DFT results

- MgCu2In (No. 194): r2SCAN+D3(BJ)-ATM ΔEf -0.1 eV atom⁻¹
- Y2CI2 (P-3m1), sheet, 3 layers: HSE12s+SOC electron affinity (EA) 4.5 eV
- NaMn3O6 (C2/m), (010) surface, 12.6 Å film: HISS electron affinity (EA) 3.5 eV
- Y2SiS (No. 141): DFT-PBEsol C33 201.4 GPa, C44 33.77 GPa, Poisson's ratio (Hill) 0.238
- AgAuS2 (P21/c), neutral S vacancy (site 1 of 2), 32-atom cell, from the pure elements: r2SCAN+SOC (remark: doubtful: it includes the strain energy of another functional's geometry) E_f 2.0 eV
- Y2VIr3 (No. 166), Mo_V, 1 in 4: hybrid DFT (HSE06) N(E) within ~0.4 eV of EF 0.429 states/eV per atom
- FePtPd3Ni3 (No. 115): BEEF-vdW N(E) within ~0.4 eV of EF 1.176 states/eV per atom, spin polarization near the Fermi level -52.44 %, maximum atom-resolved spin moment 3.094 μ_B
- Rh2CoAl4 (No. 123), Rh_Co^{0}, 28-atom cell, from the pure elements: AM05 (remark: doubtful: it includes the strain energy of another functional's geometry) E_f -1.0 eV
- hexagonal GST-147 (No. 164), Cu_Sb (site 1 of 2), 25% Cu: OFR2 computed energy gap between occupied and unoccupied states 0.000 eV
- Ti3WCo2 (No. 123): DFT-PBEsol volume per atom 14 Å3/atom
- ordered AlAs0.6Sb0.4(11-20) slab (No. 160), 6.2 Å film: DFT (r2SCAN) surface energy 0.7 J/m^2
- CaNbIr2Al(100) slab (No. 119), 8.3 Å film: DFT (LDA) (remark: doubtful: it includes the strain energy of another functional's geometry) surface energy 1.8 J/m^2